DFT results

When the 155Gd Mössbauer spectrum of rhombohedral GdScO2 (#166) is calculated with r2SCAN, the Gd IS (vs. SmPd3 source) is 0.53 mm/s, the Mössbauer quadrupole coupling of gadolinium is 9.09 mm/s, the principal component of the electric field gradient at the gadolinium site is 20.7 ×10²¹ V/m² and the (V_xx − V_yy)/V_zz at the Gd site is 0.00.
When the 155Gd Mössbauer spectrum of Sr2GdTaO6 (C2/m) is calculated with r2SCAN, the Gd IS (vs. SmPd3 source) is 0.44 mm/s, the Mössbauer quadrupole coupling of gadolinium is -3.24 mm/s, the principal component of the electric field gradient at the gadolinium site is -7.36 ×10²¹ V/m² and the (V_xx − V_yy)/V_zz at the Gd site is 0.25.
We ran r2SCAN on the 155Gd Mössbauer spectrum of hexagonal GdZnTl (#194) and found that its Gd IS (vs. SmPd3 source) is 0.54 mm/s, its Mössbauer quadrupole coupling of gadolinium is -2.60 mm/s, its principal component of the electric field gradient at the gadolinium site is -5.91 ×10²¹ V/m² and its (V_xx − V_yy)/V_zz at the Gd site is 0.00.
When the 155Gd Mössbauer spectrum of monoclinic Gd2Re2Si2B (#12) is calculated with r2SCAN, the Gd IS (vs. SmPd3 source) is 0.46 mm/s, the Mössbauer quadrupole coupling of gadolinium is -1.06 mm/s, the principal component of the electric field gradient at the gadolinium site is -2.41 ×10²¹ V/m² and the (V_xx − V_yy)/V_zz at the Gd site is 0.71.
When the 155Gd Mössbauer spectrum of tetragonal GdOs2GeSi (#107) is calculated with r2SCAN, the Gd IS (vs. SmPd3 source) is 0.51 mm/s, the Mössbauer quadrupole coupling of gadolinium is -8.79 mm/s, the principal component of the electric field gradient at the gadolinium site is -20.0 ×10²¹ V/m² and the (V_xx − V_yy)/V_zz at the Gd site is 0.00.
We ran r²SCAN+rVV10 on the 155Gd Mössbauer spectrum of orthorhombic GdPoAt (#59) and found that its Gd IS (vs. SmPd3 source) is 0.54 mm/s, its Mössbauer quadrupole coupling of gadolinium is 1.80 mm/s, its principal component of the electric field gradient at the gadolinium site is 4.08 ×10²¹ V/m² and its (V_xx − V_yy)/V_zz at the Gd site is 0.22.
We ran r2SCAN on the 155Gd Mössbauer spectrum of monoclinic Gd2MgRhO6 (#14) and found that its Gd IS (vs. SmPd3 source) is 0.53 mm/s, its Mössbauer quadrupole coupling of gadolinium is -5.74 mm/s, its principal component of the electric field gradient at the gadolinium site is -13.0 ×10²¹ V/m² and its (V_xx − V_yy)/V_zz at the Gd site is 0.24.
When the 155Gd Mössbauer spectrum of monoclinic Rb3GdBr2Cl4 (#5) is calculated with r²SCAN+rVV10, the Gd IS (vs. SmPd3 source) is 0.53 mm/s, the Mössbauer quadrupole coupling of gadolinium is -1.92 mm/s, the principal component of the electric field gradient at the gadolinium site is -4.36 ×10²¹ V/m² and the (V_xx − V_yy)/V_zz at the Gd site is 0.13.
When the 155Gd Mössbauer spectrum of GdRuO4 (C2/c) is calculated with r2SCAN, the Gd IS (vs. SmPd3 source) is 0.54 mm/s, the Mössbauer quadrupole coupling of gadolinium is -8.16 mm/s, the principal component of the electric field gradient at the gadolinium site is -18.5 ×10²¹ V/m² and the (V_xx − V_yy)/V_zz at the Gd site is 0.07.
We ran r2SCAN on the 155Gd Mössbauer spectrum of GdCuIn (P-62m) and found that its Gd IS (vs. SmPd3 source) is 0.40 mm/s, its Mössbauer quadrupole coupling of gadolinium is 1.65 mm/s, its principal component of the electric field gradient at the gadolinium site is 3.74 ×10²¹ V/m² and its (V_xx − V_yy)/V_zz at the Gd site is 0.41.
We ran r²SCAN+rVV10 on the 155Gd Mössbauer spectrum of orthorhombic CsGd2CuS4 (#63) and found that its Gd IS (vs. SmPd3 source) is 0.55 mm/s, its Mössbauer quadrupole coupling of gadolinium is 1.13 mm/s, its principal component of the electric field gradient at the gadolinium site is 2.58 ×10²¹ V/m² and its (V_xx − V_yy)/V_zz at the Gd site is 0.02.
When the 155Gd Mössbauer spectrum of BaGdAgTe2Se (Cmcm) is calculated with r²SCAN+rVV10, the Gd IS (vs. SmPd3 source) is 0.57 mm/s, the Mössbauer quadrupole coupling of gadolinium is -1.28 mm/s, the principal component of the electric field gradient at the gadolinium site is -2.90 ×10²¹ V/m² and the (V_xx − V_yy)/V_zz at the Gd site is 0.94.
When the 155Gd Mössbauer spectrum of tetragonal LaGd(PO4)2 (#119) is calculated with r2SCAN, the Gd IS (vs. SmPd3 source) is 0.64 mm/s, the Mössbauer quadrupole coupling of gadolinium is -4.89 mm/s, the principal component of the electric field gradient at the gadolinium site is -11.1 ×10²¹ V/m² and the (V_xx − V_yy)/V_zz at the Gd site is 0.00.
When the 155Gd Mössbauer spectrum of monoclinic Gd2Si2O7 (#12) is calculated with r2SCAN, the Gd IS (vs. SmPd3 source) is 0.52 mm/s, the Mössbauer quadrupole coupling of gadolinium is 8.68 mm/s, the principal component of the electric field gradient at the gadolinium site is 19.7 ×10²¹ V/m² and the (V_xx − V_yy)/V_zz at the Gd site is 0.58.
When the 155Gd Mössbauer spectrum of LiGdW2O8 (P-1) is calculated with r2SCAN, the Gd IS (vs. SmPd3 source) is 0.59 mm/s, the Mössbauer quadrupole coupling of gadolinium is -2.90 mm/s, the principal component of the electric field gradient at the gadolinium site is -6.60 ×10²¹ V/m² and the (V_xx − V_yy)/V_zz at the Gd site is 0.73.
We ran r2SCAN on the 155Gd Mössbauer spectrum of orthorhombic GdLuO3 (#62) and found that its Gd IS (vs. SmPd3 source) is 0.52 mm/s, its Mössbauer quadrupole coupling of gadolinium is -9.38 mm/s, its principal component of the electric field gradient at the gadolinium site is -21.3 ×10²¹ V/m² and its (V_xx − V_yy)/V_zz at the Gd site is 0.72.
When the 155Gd Mössbauer spectrum of hexagonal Gd2CBr (#194) is calculated with r2SCAN, the Gd IS (vs. SmPd3 source) is 0.39 mm/s, the Mössbauer quadrupole coupling of gadolinium is 4.47 mm/s, the principal component of the electric field gradient at the gadolinium site is 10.2 ×10²¹ V/m² and the (V_xx − V_yy)/V_zz at the Gd site is 0.00.
We ran r2SCAN on the 155Gd Mössbauer spectrum of GdRh3B2 (P6/mmm) and found that its Gd IS (vs. SmPd3 source) is 0.33 mm/s, its Mössbauer quadrupole coupling of gadolinium is 10.58 mm/s, its principal component of the electric field gradient at the gadolinium site is 24.0 ×10²¹ V/m² and its (V_xx − V_yy)/V_zz at the Gd site is 0.00.
We ran r2SCAN on the 155Gd Mössbauer spectrum of rhombohedral Gd6TcO12 (#148) and found that its Gd IS (vs. SmPd3 source) is 0.52 mm/s, its Mössbauer quadrupole coupling of gadolinium is -11.19 mm/s, its principal component of the electric field gradient at the gadolinium site is -25.4 ×10²¹ V/m² and its (V_xx − V_yy)/V_zz at the Gd site is 0.41.
When the 155Gd Mössbauer spectrum of orthorhombic CsGdMnSe3 (#63) is calculated with r²SCAN+rVV10, the Gd IS (vs. SmPd3 source) is 0.52 mm/s, the Mössbauer quadrupole coupling of gadolinium is 2.84 mm/s, the principal component of the electric field gradient at the gadolinium site is 6.45 ×10²¹ V/m² and the (V_xx − V_yy)/V_zz at the Gd site is 0.45.